a-Si4O5N2, reaction Si-O + H2 → Si-H + H-O of one molecule with one Si-O bond, representative scissile bond of 1.62 Å, attacked Si center bearing 3 O and 1 N, departing O 2-fold coordinated by Si with a bond angle of 124° / rev-vdW-DF2 on r2SCAN+rVV10 geometries (remark: not checked against measurements; a learned potential made the glass) / energy of the molecular precursor state relative to the gas-phase molecule plus the empty glass: -0.05 eV